Calculated properties

| Compound | Space group | Case | experiment | Functional | Remark | Result |
|---|---|---|---|---|---|---|
| SnMgO2 | Aem2 | - | - | GLLB-SC | - | mean electron mass 0.44 electron masses |
| Mg3CuO4 | Pm-3m | Au substituting for Mg, 1 in 12 | - | DFT (r2SCAN) | - | density of states within about 0.4 eV of the Fermi level 0.299 states/eV per atom |
| HfSnO4 | Cmmm | Y substituting for Hf, 1 in 4 | - | DFT-PBE | - | lattice constant a 6.885 Å; lattice constant b 6.986 Å; lattice constant c 3.260 Å; mean distance from the doped site to its 6 nearest neighbours 2.235 Å; change in volume per atom 3.019 % |
| rock-salt TiC(110) | - | slab thickness = 7.7 Å | work function 3.7 eV ((110) face) | DFT (LDA) | - | work function 4.42 eV |
| ordered Ta₅Ge₁.₅Si₁.₅ | Fmm2 | neutral Ta vacancy defect (next to 2 Ge, 3 Si and 6 Ta), 32 atoms/cell | - | revTPSS | - | density of states within about 0.4 eV of the Fermi level 0.364 states/eV per atom |
| Si3N4 | I41/amd | Ce substituting for Si (6-fold site), 1 in 12 | - | DFT (r2SCAN) | - | lattice constant a 5.632 Å; lattice constant c 7.889 Å; mean distance from the doped site to its 6 nearest neighbours 2.192 Å; change in volume per atom 8.276 % |
| In₅AlP₂As₃Sb | P1 | neutral P vacancy defect (next to 4 In), 36 atoms/cell | - | DFT (r2SCAN) | - | mean outward shift of the defect site's first shell of neighbours -0.254 Å; largest shift of a host atom 0.677 Å |
| HfSn₂Se₆ (hafnium tin selenide) | C2/m | two-dimensional crystal, number of layers: 1 | - | PBE+D3(BJ) | - | mean electron mass 0.42 electron masses |
| CrB4 | Immm | (110) surface, 7.2 Å film | - | DFT (LDA) | doubtful | density of states within about 0.2 eV of the Fermi level 0.383 states/eV per atom |
| InN | F-43m | neutral In vacancy, 32-atom cell | - | PBE+D3(BJ) | - | net spin moment of the cell 3.067 μB; largest spin moment on one atom 0.644 μB |
| ordered PtSe₁.₅Te₀.₅ | P3m1 | two-dimensional crystal, 2L | - | PBE+D3(BJ) | - | cleavage energy 0.82 J/m² |
| Si2GeSn | P3m1 | neutral Si-on-Sn antisite, 36-atom cell | - | optB88-vdW | - | density of states within about 0.4 eV of the Fermi level 0.072 states/eV per atom |